1. SrYPtGa in Amm2: r2SCAN meta-GGA formation energy -0.81 eV per atom